formula	system	functional	remark	result
MeOH adsorbed on bare Ge(100), with buckled dimers (p(2×2))	adsorbed without dissociation, 0.78/nm²	r²SCAN+rVV10	-	deformation energy of the surface 0.06 eV; deformation energy of the adsorbate 0.02 eV; interaction energy of the deformed adsorbate and surface -0.97 eV; nonlocal dispersion term of the adsorption energy -0.19 eV; zero-point energy change on adsorption 0.06 eV; highest harmonic wavenumber of the adsorbate 3693 cm-1
methylated a-SiO$_2$ (SiOCH model) with 2.8 Si-CH$_3$ and 1.4 OH per nm²	reaction [C4H12NSi]* + Ru(dmbd)(CO)3 → [C4H12NSi]Ru(dmbd)(CO)2* + CO (Ru(dmbd)(CO)3 = tricarbonyl(2,3-dimethylbutadiene)ruthenium) at a full inhibitor layer of bis(dimethylamino)dimethylsilane (bound by SiMe2(NMe2)2 + H* → SiC4H12N* + C2H7N; 0.7 per nm²), 1.45 nm² of surface per supercell	r²SCAN+rVV10	not checked against measurements; an unconfirmed saddle; one patch of a glass that a learned potential made; the slab may have a lower form	transition-state energy (relative to the separated reactants) 1.15 eV; activation barrier (from the adsorbed state) 1.76 eV
antipolar orthorhombic (Pbca) ZrO2 with Zn on 9.38% of the cation sites and compensating vacancies on 4.69% of the O sites	stress-free, one quasi-random Zr29Zn3O61 cell	HSE06 on r²SCAN+rVV10 geometries	not checked against measurements	highest filled level relative to the polar Pca21 phase's (aligned at the anions) -0.09 eV; lowest empty level relative to the polar Pca21 phase's (aligned at the anions) -0.15 eV
clean Pt(111) surface	tetrakis(dimethylamido)hafnium adsorbed on a full inhibitor layer of (dimethylamino)trimethylsilane (bound by SiMe3(NMe2) → SiC5H14N* + ½ H2; 1.8 per nm²), 10 Pa gas pressure, 1.67 nm² cell	transition-state theory on r²SCAN+rVV10	not checked against measurements; with estimated vibrations	log10 of the equilibrium fractional coverage by the intact molecule, ignoring reactions (250 °C) -8.5